According to HSE06, orthorhombic PtPdGeSi in Pmn2<sub>1</sub> has a calculated band gap E<sub>g</sub> of 0.00 eV.